Simulation summary

We ran rSCAN on Ir3Ni3TiW in #25 and found that its D(E) averaged from about 0.2 eV below to about 0.2 eV above EF is 0.549 states/eV per atom. We ran CHGNet 0.3.0 (machine-learned potential) on RuCoSnAl in P4mm and found that its volume per atom is 14.4 A^3/atom. We ran RPBE on LiNaO2Zn in #107 (at 7.5 GPa) and found that its calculated VBM–CBM gap is 1.70 eV. We ran SevenNet-0 (machine-learned potential) on NbO6Pb2Ti in #123 (at 5 GPa) and found that its volume per atom is 12.9 A^3/atom. When Mo3S8Ta in #187 is calculated with r²SCAN+D3(BJ)-ATM, the D(E) averaged from about 0.4 eV below to about 0.4 eV above EF is 0.167 states/eV per atom. We ran PBEsol on willemite-II Si3N4 in I-43d (-4.5% biaxial strain in the (110) plane, other dimensions held) and found that its elastic strain energy is 84.72 meV/atom and its average in-plane stress (tensile positive) is -33.88 GPa. When CaF2 (calcium fluoride) in #225 (+1.5% uniaxial strain along [110]) is calculated with PBE0@PBE, the calculated VBM–CBM gap is 10.16 eV. In experiments on unstrained CaF2 (fluorite, Fm-3m), the band gap is 12.0 eV. When Fe2Co2PtNi in P4mm is calculated with MACE-MPA-0 (machine-learned potential), the volume per atom is 12.3 A^3/atom.